Calculated properties

Calculations on the reaction O-VO(OiPr)2* + H → O-VO(OiPr)* + iPrOH (ligand's removal by a hydrogen atom; following O-H* + VO(OiPr)3 → O-VO(OiPr)2* + iPrOH; the grafted V is bonded to one O of the surface) on α-cristobalite SiO2(101) with 4.9 single silanols per nm² (1.63 nm² cell) with HSE06-D3(BJ)//r²SCAN+rVV10 (remark: not checked against measurements) yield an E_ads before reaction (negative = bound) of -0.02 eV, a net reaction energy including product desorption, from separated reactants to separated products of -1.39 eV, an energy of reaction from isolated reactants to adsorbed products, before any product desorbs of -2.49 eV and a desorption energy E_des (gaseous product) of 1.10 eV.